First-principles data

According to RPBE + transition-state theory with r2SCAN vibrations, CoSi2 [Fm-3m] (stoichiometric crystal) (remark: the same calculation in r2SCAN missed its lab check on diffusion in compounds; a lower path may exist) has an activation energy for net-transport (not tracer) diffusion of Co at 300 °C of 2.93 eV.
According to r2SCAN + transition-state theory with r2SCAN vibrations, CoSi [P2₁3, No. 198] (at stoichiometry) (remark: this method missed its lab check on diffusion in compounds; a lower path may exist) has an activation energy for net-transport (not tracer) diffusion of Co at 300 °C of 3.38 eV, a log10 of the mass-transport (non-tracer) diffusion coefficient of Co in cm²/s at 100 °C of -46.6, a log10 of the mass-transport (non-tracer) diffusion coefficient of Co in cm²/s at 300 °C of -30.7, a log10 of the mass-transport (non-tracer) diffusion coefficient of Co in cm²/s at 400 °C of -26.3, a pre-exponential term D0 of Co diffusion (net transport, not tracer) of 0.09 cm²/s and an activation volume for net-transport (non-tracer) diffusion of Co of 2.02 atomic volumes.